Calculated properties

dielectric-dependent r2SCAN hybrid on r2SCAN geometries run on GaAs (space group No. 216), 90° Shockley partial, Burgers vector 1/6⟨112⟩, line along ⟨110⟩, glide plane (111), core structure: glide set, with the single-period reconstruction, dipole array with cores 20 Å apart (remark: the same calculation in HSE06 missed its lab check; the cell has little or no gap, so it may not be converged; an electronic state is unsure; bands overlap or are partly filled) finished: highest filled level above the bulk valence band (over both cores, with a bulk gap of 1.37 eV) = 0.34 eV, lowest empty level above the bulk valence band (over both cores, with a bulk gap of 1.37 eV) = 0.34 eV
r2SCAN+rVV10//rev-vdW-DF2 run on MoO2Cl adsorbed on Si-terminated hexagonal MoSi2(10-11) (remark: the same calculation in rev-vdW-DF2 missed its lab check) finished: adsorption energy (negative if bound) = -5.12 eV, formation energy (against Mo(s), HCl(g), H2O(g) and H2(g)) = -3.17 eV